Computed values

Compound & Symmetry & Case & Theory & Remark & Result \\
\hline
BeAg2SnTe4 & I-42m & - & DFT (LDA) & - & mean density of states in a window of roughly ±0.2 eV centred on E$_{F}$ 0.203 states/eV per atom \\
Sr$_{2}$Ir$_{2}$GaSn & P4mm & - & DFT (LDA) & - & mean density of states in a window of roughly ±0.2 eV centred on E$_{F}$ 0.552 states/eV per atom \\
Ca2YGa3 & P4/mmm & - & hybrid DFT (HSE06) & - & mean density of states in a window of roughly ±0.2 eV centred on E$_{F}$ 0.371 states/eV per atom \\
PtNiGe & P4/nmm & - & r2SCAN+rVV10 & - & mean density of states in a window of roughly ±0.2 eV centred on E$_{F}$ 0.141 states/eV per atom \\
BaGa$_{2}$Sn$_{3}$ & P6/mmm & - & hybrid DFT (HSE06) & doubtful: the k-mesh, or the interpolation on it, may be too coarse & mean density of states in a window of roughly ±0.2 eV centred on E$_{F}$ 0.293 states/eV per atom \\
Ni5Al3 & Cmmm & +2% biaxial strain in the (100) plane, other dimensions held & DFT (LDA) & - & mean density of states in a window of roughly ±0.2 eV centred on E$_{F}$ 0.505 states/eV per atom; strain energy 10.94 meV per atom; average in-plane stress (tensile positive) 7.612 GPa \\
Cu2Al3 & P-3m1 & +1.2% shear strain between [11-20] and [0001] & DFT (PBEsol) & - & mean density of states in a window of roughly ±0.2 eV centred on E$_{F}$ 0.250 states/eV per atom; strain energy 0.390 meV per atom; shearing stress (τ) 0.680 GPa \\
Ru7Rh & Fm-3m & - & HSE12s+SOC & - & mean density of states in a window of roughly ±0.2 eV centred on E$_{F}$ 0.818 states/eV per atom \\
Mg$_{3}$Rh$_{2}$Ir & Cmmm & - & DFT (PBEsol) & - & mean density of states in a window of roughly ±0.2 eV centred on E$_{F}$ 0.772 states/eV per atom; G$_{VRH}$ 62.49 GPa; modulus of elasticity (Hill average) 162.7 GPa; direction-averaged Drude plasma frequency 6.911 eV; direction-averaged resistivity scaling figure of merit (ρ$_{0λ}$) 7.354 10⁻¹⁶ Ω m²; Voigt-Reuss-Hill Poisson ratio ν$_{VRH}$ 0.302 \\
FeNiCu$_{2}$ & P4mm & - & hybrid DFT (HSE06) & - & mean density of states in a window of roughly ±0.2 eV centred on E$_{F}$ 0.330 states/eV per atom; spin polarization near the Fermi level -39.30 %; highest spin moment of any atom 3.255 μB \\
In$_{3}$Ir$_{2}$Ag & P4/mmm & - & PBEsol+SOC & - & mean density of states in a window of roughly ±0.2 eV centred on E$_{F}$ 0.392 states/eV per atom \\
Pb$_{4}$C$_{3}$Ge & I$\bar{4}$2m & - & TPSS & - & mean density of states in a window of roughly ±0.2 eV centred on E$_{F}$ 0.101 states/eV per atom \\
LaMgPtGe$_{2}$ & I$\bar{4}$m2 & lattice parameters set to SrMgPtGe$_{2}$ values & hybrid DFT (HSE06) & - & mean density of states in a window of roughly ±0.2 eV centred on E$_{F}$ 0.201 states/eV per atom \\
La2Rh & R-3m & - & DFT (LDA) & - & mean density of states in a window of roughly ±0.2 eV centred on E$_{F}$ 1.048 states/eV per atom; mean Fermi speed 3.796 10⁵ m/s \\
SrLaPt2As2 & P-3m1 & - & DFT (LDA) & - & mean density of states in a window of roughly ±0.2 eV centred on E$_{F}$ 0.326 states/eV per atom \\
Zn4OTe3 & P-43m & -1.5% biaxial strain in the (001) plane & AM05 & doubtful & mean density of states in a window of roughly ±0.2 eV centred on E$_{F}$ 0.196 states/eV per atom \\